Calculated properties

According to r2SCAN meta-GGA, H interstitial near the m-ZrO2(001)/a-SiO2 interface (0.1 Å inside a-SiO2 from interface 1, coordinated by 1 O (q = +1) or by 1 Si and 1 Zr (q = -1)) (remark: one site in one model; shallow levels aren't counted) has a favored charge state at E_F = E_V of monoclinic ZrO2 of 1 e and a thermodynamically stable charge q with E_F at E_C of monoclinic ZrO2 of -1 e.